Simulation summary

Within DFT (PBEsol), Fe_6 on clean β-Si3N4(0001) (adsorption only, no surface reaction) (remark: the same calculation in r2SCAN+rVV10 missed its lab check; its magnetic state differs between methods; the surface is metastable, as it has a lower form; the flat form isn't level) is found to have an energy of the heaped or upright form less the flat-lying form of 0.79 eV. Within r²SCAN+rVV10, a cluster of 2 antimony atoms on hydroxylated monoclinic HfO2(-111) with 2.3 terminal OH per nm² and 2.3 bridging OH per nm² (adsorption only, no surface reaction) (remark: this method missed its lab check) is found to have an energy of the heaped or upright form less the flat-lying form of 0.55 eV.